Task: estimate the PET-OMat-S+D3(BJ) (machine-learned potential) result for KMgCuS2 (P2/c) (remark: without LO-TO splitting).
Answer: highest-frequency Γ mode without LO–TO splitting 417 cm^-1

Q: What does MACE-MPA-0 (machine-learned potential) give for HfTiNb6 (Cmmm)?
A: The volume is 18.6 Å^3/atom.

Task: estimate the DFT-r2SCAN result for Hf3ZrN4 (P4/mmm).
Answer: formation energy per atom -1.90 eV/atom

Task: estimate the PET-MAD-S 1.6 (machine-learned potential) result for Ba2SrIn2As3P (Cm).
Answer: bulk modulus K 39 GPa